Simulation summary

A (11-20) slab of GaRhSr2 (R3m, no. 160) (6.4 Å thick layer) was studied in PBEsol, where its surface energy γ equals 0.76 J/m^2.

Within HSE03, a (11-20) slab of Zr4GeC2As (P-6m2, no. 187) (5.0 Å thick layer) (remark: doubtful: it includes the strain energy of another functional's geometry) is found to have a surface energy γ of 2.07 J/m^2.

Within r2SCAN+rVV10, a (110) slab of RuTa (Cmmm, no. 65) (9.0 Å thick layer) (remark: doubtful: it includes the strain energy of another functional's geometry) is found to have a surface energy γ of 2.50 J/m^2.

Within r2SCAN+rVV10, a (001) slab of Rb2Te5 (C2/m, no. 12) (10.2 Å thick layer) is found to have a surface energy γ of 0.25 J/m^2.

Within PBEsol, the (110) surface of Z-phase TaCrN (P4/nmm) (8.5 Å film) is found to have a surface energy γ of 2.41 J/m^2.

Within r²SCAN, a (10-10) slab of Al4AgLaGe2 (R-3m, no. 166) (3.7 Å thick layer) (remark: doubtful: it includes the strain energy of another functional's geometry) is found to have a surface energy γ of 1.18 J/m^2.

A (001) slab of Au3LaSr (Cmcm, no. 63) (4.6 Å thick layer) was studied in HSE06 (remark: doubtful: it includes the strain energy of another functional's geometry), where its surface energy γ equals 0.79 J/m^2.

Within PBEsol, a (100) slab of Zn3Pt (I4/mmm, no. 139) (3.7 Å thick layer) is found to have a surface energy γ of 1.31 J/m^2.